Simulation summary

diarsenic triselenide [No. 12], Au substituting for As (Au<sub>As</sub>), 4i Wyckoff site, 3 Se neighbours, mean distance 2.47 Å / DD-RSH-CAM / shortest Au–Se bond length, q = +2: 2.54 Å / displacement of Au from the lattice site in charge state +2: 0.58 Å / shortest Au–Se bond length, q = +1: 2.60 Å / displacement of Au from the lattice site in charge state +1: 0.41 Å / shortest Au–Se bond length, q = 0: 2.56 Å / displacement of Au from the lattice site in charge state 0: 0.64 Å